formula, space group, system, method, remark, result
TiV2Si6, C222, -, PBEsol, -, volume per atom 12.9 Å³ per atom
BaNi, "P63/mmc, No. 194", -, r2SCAN, -, lowest optical-branch frequency at the BZ center (negative for an imaginary mode) 40.48 cm-1
Au7Cu, Fm-3m, -, HSE06, doubtful: it includes the strain energy of another functional's geometry, formation enthalpy -0.01 eV atom⁻¹
VPd2Au, "P4/mmm, No. 123", -, LAK, doubtful: it includes the strain energy of another functional's geometry, formation enthalpy -0.10 eV atom⁻¹
Ca4BiSeSI, I-4m2, -, PBEsol, doubtful, εs 23.4
ordered Si0.75Ge0.25O2, "P-4, No. 81", -, PBEsol, -, εs 4.3
TaMoAs2, "Imm2, No. 44", -2% biaxial strain in the (100) plane, r2SCAN, -, volume per atom 16.4 Å³ per atom
Ta3Te, "Pm-3n, No. 223", -, LAK, -, electronic density of states near the Fermi level (within about 0.2 eV) 0.476 states/eV per atom